Computed values

Be8Ge8BiP15 (space group P1, triclinic) was studied in r2SCANh, where its calculated band gap with SOC equals 1.23 eV, its mass per unit volume equals 3.84 g cm⁻³ and its energy relative to competing phases equals 39 meV atom⁻¹.

SrNiPd4Zn4 (space group P4/m) was studied in DFT (r2SCAN), where its modulus of rigidity (G) equals 23 GPa and its Young's modulus equals 64 GPa.

Within DFT (r2SCAN), La2OTe2 (space group Ibam) is found to have a formation energy of -2.55 eV per atom.

Within SCAN, K8OSe3 (space group I4/mmm) is found to have a formation energy of -1.21 eV per atom.

Within DFT (r2SCAN), Y2RhGe6 (space group Cmce, orthorhombic) is found to have a mass per unit volume of 6.71 g cm⁻³, an energy relative to competing phases of -19 meV atom⁻¹, a cohesive energy E_c of 4.75 eV per atom and a DOS(E_F) of 0.29 per eV per atom.

MgAgAs-type LuAuSn was studied in hybrid DFT (HSE06), where its calculated bandgap equals 0.12 eV.

La6As2PF6 (space group P-31m, trigonal) was studied in DFT (r2SCAN), where its modulus of rigidity (G) equals 40 GPa and its Young's modulus equals 104 GPa.

A (21-1) slab of GaAlO3 (space group P2/c, monoclinic) was studied in DFT (r2SCAN), where its specific surface energy equals 1.77 J/m2.